{"formula": "ScInS3", "case": "sheet", "xc": "DFT-r2SCAN", "calculated widest DOS gap near the Fermi level E_F [eV]": 2.275, "calculated energy of the lowest unoccupied state relative to the highest occupied state [eV]": 2.275}
{"formula": "Ti3In", "sg": "Pm-3n, No. 223", "case": "neutral In-on-Ti antisite defect (In_{Ti}), supercell size: 32 atoms, chemical potential limit: Ti-rich", "xc": "DFT-PBEsol", "formation energy E_f [eV]": 1.13}
{"formula": "NiAs-type aluminium arsenide", "case": "Mg atom occupying an Al lattice site (Mg_{Al}), 1/18 substitution", "xc": "r²SCAN+D3(BJ)", "remark": "doubtful: it includes the strain energy of another functional's geometry", "substitutional energy [eV]": -0.27}
{"formula": "Ba4CaTe5", "case": "(11-20)-cut slab, parent-cubic {110} orientation, thickness of about 10 Å, with replacement of the outermost barium by lead", "xc": "HISS", "electron affinity [eV]": 4.15}
{"formula": "Sc6IrAg5", "sg": "Immm, No. 71", "case": "neutral Ag vacancy (V_{Ag}) (site 2 of 3), pure-element reservoirs, 24-atom supercell", "xc": "PET-MAD-S 1.6 (machine-learned potential)", "formation energy E_f [eV]": 1.09}
{"formula": "Cu2PS4", "sg": "I-42m, No. 121", "case": "Sb atom occupying a P lattice site (Sb_{P}), 1/8 substitution", "xc": "DFT-PBEsol", "DOS within ~0.4 eV of E_F [states/eV per atom]": 0.646}
{"formula": "BaNiGa2", "sg": "R-3m, No. 166", "case": "(10-10) face, film thickness 6.0 Å", "xc": "DFT-PBEsol", "E_surf [J m-2]": 1.08}
{"formula": "Zr6NbRh5", "sg": "Immm, No. 71", "case": "(001) face, film thickness 6.9 Å", "xc": "DFT-HSE06", "DOS within ~0.2 eV of E_F [states/eV per atom]": 0.638}
{"formula": "Ba2VO4", "sg": "I4/mmm, No. 139", "xc": "DFT-r2SCAN", "V/N [Å3/atom]": 15.2}
{"formula": "Ni5Ga2Si", "sg": "I4/mmm", "case": "(100) surface, 3.6 Å film", "xc": "DFT-HSE06", "calculated electronic band gap [eV]": 0.00}
{"formula": "Zr3Ta3Si2Ge", "sg": "P-62m", "xc": "DFT-PBEsol", "V/N [Å3/atom]": 17.7}
{"formula": "Y3C", "sg": "R-3m, No. 166", "case": "(11-20) face, film thickness 7.1 Å", "xc": "DFT-PBEsol", "vacuum work function [eV]": 2.87}